According to r²SCAN+rVV10, a loss peak (mostly the umbrella of CH3 bonded to Si) in the infrared difference spectrum (after less before, reacting groups only, field normal to the surface, 20 cm-1 line width) of the step O-SiMe3* + AlMe2(OiPr) → O-AlMe(OiPr)* + SiMe4 (earlier: SiMe3(NMe2) binds at O-H and loses NMe2 as HNMe2) on hydroxylated (101) face of α-cristobalite SiO2 with 4.9 OH nm⁻² present as single silanols (1.6 nm² cell) (remark: such values missed their lab check in r2SCAN+rVV10; the product may have lower forms) has a harmonic vibrational frequency of 1274 cm-1.